Q: What does r2SCAN meta-GGA give for O14 S3 Ta2 (Pna21)?
A: The hole effective mass along the c axis is 27 m₀, the a-axis hole effective mass is 31 m₀ and the effective hole mass parallel to b is 47 m₀.